Crystal	Space group	System	Method	Result
rhombohedral RbInO2	R-3m, no. 166	-	r2SCAN meta-GGA	average volume per atom 15.5 A^3/atom
hexagonal ThFe5	P6/mmm, no. 191	-	r2SCAN meta-GGA	largest site-resolved magnetic moment 2.69 μ_B; volume magnetization μ0M 1.48 T; magnitude of the spin polarisation of the Fermi-level density of states 59 %; FM stabilisation energy against the most favourable competing order 132 meV per magnetic atom
monoclinic MgTiFeRu2Rh3B2	P2/m, no. 10	-	r2SCAN meta-GGA	ρ 8.74 g/cm3; energy above the lowest-energy combination of other phases 36 meV/atom; atomisation energy per atom 5.77 eV atom⁻¹; density of states at the Fermi energy 0.35 per eV per atom
MoPd7	C2/m	(001) surface	r2SCAN meta-GGA	E_surf 1.79 J m-2
trigonal NiTa8C4S8	P-3m1, no. 164	-	r2SCAN meta-GGA	bulk modulus 105 GPa
Li3Ni5O10	P1	-	Boltzmann equation in r2SCAN+U	proportion of κ_lat due to intermode phonon tunnelling at 300 K (Boltzmann transport, r²SCAN+U) 7.10 %; average phonon linewidth-to-frequency ratio at 300 K from the Boltzmann transport equation with r2SCAN+U 1.81 %
D022 HfGa3	-	-	r2SCAN meta-GGA	lowest principal value of ρe-ph at 300 K from the r2SCAN functional 11.18 micro-ohm cm; resistivity anisotropy ρ_max/ρ_min (r2SCAN) 1.12; phonon-limited resistivity at 77 K from the Ziman formula (r2SCAN) 1.98 micro-ohm cm; temperature coefficient of the phonon-limited resistivity at 300 K in r2SCAN 0.355 % per K; electron transport lifetime τtr at 300 K (Drude model, r2SCAN) 13.7 fs; unscreened plasma frequency ωp from the r²SCAN functional 5.55 eV
tetragonal LiMn2Ni9	P4/mmm, no. 123	-	r2SCAN meta-GGA	ρ 8.16 g/cm3; energy above the lowest-energy combination of other phases 32 meV/atom; atomisation energy per atom 4.26 eV atom⁻¹; density of states at the Fermi energy 0.59 per eV per atom
orthorhombic Cs2SnTe4	Pnma, no. 62	-	r2SCAN+rVV10	shear modulus of elasticity 10 GPa; Young's modulus E 25 GPa
rhombohedral Lu6WO12	R-3, no. 148	-	r2SCAN meta-GGA	electronic dielectric constant 4.39
tetragonal CsAgSn3	I4mm, no. 107	-	r2SCAN+rVV10	calculated E_gap 0.00 eV
tetragonal Nd2Rh2Pd4B	P4/mmm, no. 123	-	r2SCAN meta-GGA	formation enthalpy -0.76 eV atom⁻¹
KAlF4	P21/m	-	HSE06 hybrid DFT	calculated direct band gap 9.42 eV
Mg2ZnAs2	P3m1	temperature: 900, carriers: electrons, doping: 19	r2SCAN's bands with HSE06's correction to the gap (with spin-orbit coupling)	calculated band-gap energy (incl. SOC) 1.08 eV
rhombohedral Pd4Zn	R-3m, no. 166	-	r2SCAN meta-GGA	bulk modulus 171 GPa
monoclinic BaSr2Y2Cu2PtO10	C2/m, no. 12	-	r2SCAN+U	bulk modulus 119 GPa